Simulation summary

## Mo2Si in I4/mcm
rMS-RPBEl results
electronic density of states near the Fermi level (within about 0.2 eV): 0.742 states/eV per atom